Calculated properties

Formula & System & Method & Result \\
\hline
reactant-side complex (gas-phase ligand exchange, SiCl2(CH3)2 + Al(CH3)3 → SiCl(CH3)3 + Al(CH3)2Cl) & singlet & ωB97X-D3(BJ) & Si-Cl internuclear distance for the bond broken in going from reactants to products 2.10 Å; Si–Cl Mayer BO (bond cleaved in the reaction) 0.98; Al-C internuclear distance for the bond broken in going from reactants to products 1.97 Å; Al–C Mayer BO (bond cleaved in the reaction) 1.03; Si-C bond distance (bond that forms during the reaction) 3.87 Å; Mayer bond order of the new Si–C bond made by the reaction 0.00 \\
the transition state of the gas-phase ligand exchange RhCl(PF3)2 + SiH(CH3)3 → RhH(PF3)2 + SiCl(CH3)3 & singlet path, step 2 of 2 & ωB97X-D3(BJ) & Si-Cl bond distance (bond that forms during the reaction) 2.29 Å; Mayer bond order of the new Si–Cl bond made by the reaction 0.65 \\
transition state of the gas-phase ligand exchange Co(tmeda)Cl2 + SiH2Cl2 → CoH(tmeda)Cl + SiHCl3 & quartet path; tmeda: tetramethylethylenediamine & ωB97X-D3(BJ) & length of the developing silicon–chlorine bond 2.18 Å; MBO of the forming Si–Cl bond 0.88 \\
CrO2Cl2 + SiH(CH3)3 → CrH(O)2Cl + SiCl(CH3)3 ligand-exchange transition state in the gas phase & singlet path & ωB97X-D3(BJ) & length of the developing silicon–chlorine bond 2.46 Å; MBO of the forming Si–Cl bond 0.49 \\
vapor-phase conversion of SiCl(CH3)3 and SiCl3 into Si(CH3)3 and SiCl4 by an abstraction mechanism & - & ωB97X-D3(BJ) & d(Si–Cl) of the new bond in the second product 2.02 Å; MBO(Si–Cl) for the new bond in the second product 1.25; charge on the silicon centre in the second product by Hirshfeld partitioning 0.34 e \\